Computed values

adsorbed CHC(C)O on Mo(321) by rev-vdW-DF2 -> nearest surface Mo distance from adsorbate C 2.12 Å, nearest surface Mo distance from adsorbate O 2.14 Å, length of the longest C-C bond within the adsorbed species 1.44 Å, d(C–H) in the adsorbate 1.10 Å, d(C–O) in the adsorbate 1.41 Å